Calculations on interstitial Li in ferroelectric LiNbO3 in R3c with DD-RSH-CAM (remark: further charges may be stable) yield a charge-state transition level (0/+1) referenced to the VBM of 5.04 eV and a charge-state transition level (0/+1) under the CBM of 1.17 eV.